r²SCAN gives S incorporated on the As sublattice (site 2 of 3) in In$_4$Al$_3$P$_4$As$_3$ (Cm) (1 in 9) a substitutional energy of 0.23 eV. vdW-DF-cx predicts that Ta substituting for Zn in Cu2ZnSnS4 (I-42m) (1 in 4) (remark: doubtful: it includes the strain energy of another functional's geometry) has a substitutional energy of 1.03 eV. HSE gives Ag substituting for Au in Ni2AuIn (P4/mmm) (1 in 8) a substitutional energy of 0.50 eV. GGA-PBEsol predicts that Hg incorporated on the Zn sublattice in Cs$_3$ZnH$_5$ (I4/mcm) (1 in 4) has a substitutional energy of 0.60 eV. r²SCAN gives Pb incorporated on the Sb sublattice in CoNi$_2$Sb (P4/mmm) (1 in 8) a substitutional energy of 1.29 eV. GGA-PBEsol predicts that Ti incorporated on the Nb sublattice in Cs$_5$Nb$_2$S$_4$Cl$_9$ (Immm) (1 in 4) has a substitutional energy of -0.31 eV. optB88-vdW predicts that Hg incorporated on the In sublattice in La$_4$RhIn (C2/c) (1 in 4) (remark: doubtful: it includes the strain energy of another functional's geometry) has a substitutional energy of 0.04 eV. vdW-DF3-opt1 predicts that Sn incorporated on the Al sublattice (10-fold site) in LaAl (Cmcm) (1 in 16) (remark: doubtful: it includes the strain energy of another functional's geometry) has a substitutional energy of -0.53 eV. r²SCAN gives Au incorporated on the Cu sublattice in CuBS$_2$ (I-42d) (1 in 8) a substitutional energy of 1.55 eV. GGA-PBEsol gives Sn incorporated on the Si sublattice (site 1 of 2) in Hf$_2$MoPtSi$_2$ (Pmc2$_1$) (1 in 8) a substitutional energy of 1.60 eV. HSE gives Zn incorporated on the Au sublattice in A15 V$_3$Au (Pm-3n) (1 in 8) a substitutional energy of -0.07 eV. MACE-MPA-0 (machine-learned potential) predicts that Mo substituting for Ta (site 2 of 2) in TaNbP2 (C2) (1 in 9) has a substitutional energy of 0.58 eV. r²SCAN gives Nb incorporated on the Ti sublattice in BaSrTiSe$_4$ (P2$_1$/m) (1 in 4) a substitutional energy of 1.93 eV. HSE predicts that P incorporated on the Si sublattice (next to 2 Ge and 2 Si) in GeSi$_2$ (P2/m) (1 in 16) (remark: doubtful: it includes the strain energy of another functional's geometry) has a substitutional energy of 0.51 eV. HSE predicts that In incorporated on the Zn sublattice (site 2 of 2) in ScZn$_2$BiO$_6$ (R3) (1 in 8) (remark: doubtful: it includes the strain energy of another functional's geometry) has a substitutional energy of 0.36 eV. GGA-PBEsol gives Al incorporated on the Ga sublattice in Mg$_2$RuGa$_3$ (R-3m) (1 in 12) a substitutional energy of -0.04 eV.